First-principles data

When Ni3Co in No. 194 (-1.2% biaxial strain in the (0001) plane) is calculated with DFT (PBEsol), the calculated band gap is 0.0 eV.
When RuAg3Co2 in P3m1 (on the lattice of RuNi3Co2) is calculated with PBEsol+DMFT, the largest lasting moment of a d shell in the paramagnet is 0.603 μB, the largest instantaneous moment of a d shell is 1.532 μB and the mass enhancement of the quasiparticles is 1.716.
We ran rVV10 on Sb3S4 in No. 166 and found that its calculated band gap is 0.0 eV.
We ran HISS on Mo3Rh2Cu3 in No. 155 and found that its calculated band gap is 0.0 eV.
When C8H9NSe in No. 2 (at 1 GPa) is calculated with r²SCAN+D3(BJ) (remark: without LO-TO splitting), the highest zone-center phonon is 3257 cm⁻¹.
We ran MACE-MPA-0 (machine-learned potential) on Ni2Cu3 in No. 71 (+1% biaxial strain in the (100) plane) and found that its volume is 12 Å³ per atom.
We ran r²SCAN+rVV10 on SiS in No. 12 and found that its volume is 24 Å³ per atom.
When Y3NbO7 in Cmcm (+2.4% biaxial strain in the (001) plane) is calculated with evGW0@r²SCAN, the calculated smallest direct gap is 5.240 eV.
We ran TPSSh on Sr3Mg2Ag2As4 in No. 164 and found that its calculated smallest direct gap is 0.666 eV.
We ran DFT (r2SCAN) on Pb7S5Se2 in No. 166 (at 4 GPa) and found that its lattice constant a is 4.178 Å, its lattice constant c is 71.60 Å, its density is 8.139 g/cm³, its mean distance to the nearest neighbour is 2.948 Å, its shortest distance from S to its first shell of neighbours is 2.930 Å and its longest distance from S to its first shell of neighbours is 2.934 Å.
When Ti4MnSe8 in No. 166 is calculated with DFT (PBEsol), the density of states within about 0.4 eV of the Fermi level is 0.536 states/eV per atom, the spin polarisation near the Fermi level is 3.58 % and the largest spin moment on one atom is 3.939 μB.
We ran optB88-vdW on YRu3Si2 in P6/mmm and found that its calculated band gap is 0.0 eV.
We ran DFT (r2SCAN) on YSi3 in I4/mmm and found that its elastic constant C33 is 178.4 GPa, its elastic constant C44 is 54.54 GPa, its Poisson's ratio (Hill average) is 0.264, its longitudinal speed of sound in a polycrystal is 6.295 km/s, its transverse speed of sound in a polycrystal is 3.566 km/s and its elastic Debye temperature is 453.4 K.
We ran GAM on AgInOS in No. 14 (remark: doubtful: this method may have relaxed the cell to another structure than the given one) and found that its onset of strong absorption (10 per μm) is 2.821 eV, its reflectance at 589 nm is 18.51 %, its refractive index at 589 nm is 2.486, its extinction coefficient at 589 nm is 0.226, its refractive index at 193 nm is 1.742 and its extinction coefficient at 193 nm is 1.302.
When LuCuO2 in No. 166 is calculated with hybrid DFT (HSE06), the calculated band gap is 3.9 eV.
We ran MACE-MPA-0 (machine-learned potential) on NbV4Rh5 in No. 123 (remark: without LO-TO splitting) and found that its highest zone-center phonon is 253 cm⁻¹.
When chalcopyrite MgSiAs2 (-1.5% biaxial strain in the (100) plane) is calculated with HLE17, the onset of strong absorption (10 per μm) is 2.659 eV, the reflectance at 589 nm is 29.12 %, the refractive index at 589 nm is 3.344, the extinction coefficient at 589 nm is 0.037, the refractive index at 193 nm is 1.735 and the extinction coefficient at 193 nm is 2.395.
When TiTaRe4 in No. 216 is calculated with DFT (PBEsol), the density of states within about 0.2 eV of the Fermi level is 1.253 states/eV per atom.
We ran hybrid DFT (HSE06) on CsMnVF6 in No. 149 and found that its largest spin moment on one atom is 4.645 μB.
We ran TPSS on Ti2Mo2Ru in No. 139 (+2.4% uniaxial strain along [100]) and found that its density of states within about 0.2 eV of the Fermi level is 0.509 states/eV per atom, its energy relative to the unstrained cell is 8.719 meV/atom and its uniaxial stress, positive in tension is 8.188 GPa.
We ran hybrid DFT (HSE06) on Mo4GaTe4Se4 in No. 216 (-0.75% biaxial strain in the (001) plane) and found that its magnetic moment is 0.1 μB per atom.
We ran MACE-MPA-0 (machine-learned potential) on CrPtPdNi in No. 10 (remark: not the ground state) and found that its volume is 14 Å³ per atom.
When Sc4C2SbAs in P-6m2 is calculated with TPSS, the density of states within about 0.2 eV of the Fermi level is 0.306 states/eV per atom.
We ran DFT (r2SCAN) on Co2AuSn in P4/mmm (+2% biaxial strain in the (100) plane) (remark: doubtful) and found that its lowest optical phonon at the zone centre (negative if imaginary) is 70.37 cm⁻¹.
We ran DFT (PBEsol) on In4NP2As in No. 25 and found that its density of states within about 0.2 eV of the Fermi level is 0.034 states/eV per atom.
We ran r²SCAN+rVV10 on MoVPt2Se8 in P2/m and found that its formation energy is -0.5 eV per atom.
When Hf2Ti2MoIr3 in No. 119 (+0.5% biaxial strain in the (001) plane) is calculated with DFT (r2SCAN), the lattice constant a is 4.559 Å, the lattice constant c is 12.56 Å, the density is 14.32 g/cm³, the mean distance to the nearest neighbour is 2.761 Å, the shortest distance from Ti to its first shell of neighbours is 2.761 Å and the longest distance from Ti to its first shell of neighbours is 3.224 Å.
When SrAuP in P-6m2 is calculated with PET-OMat-S (machine-learned potential), the formation energy is -0.9 eV per atom.
When Zn3Si2GeP6 in No. 5 is calculated with DFT (r2SCAN), the formation energy is -0.3 eV per atom.
We ran DFT (PBEsol) on TaNb4CrC3 in No. 8 and found that its density of states within about 0.2 eV of the Fermi level is 0.477 states/eV per atom.
We ran PET-OMat-S (machine-learned potential) on MnPt3Ni4 in P4/mmm (remark: not the ground state) and found that its bulk modulus is 191 GPa.
When dehydroxylated pyrophyllite (Al2Si4O11) in P-1 is calculated with SCAN (remark: doubtful: it includes the strain energy of another functional's geometry), the formation energy is -3.2 eV per atom.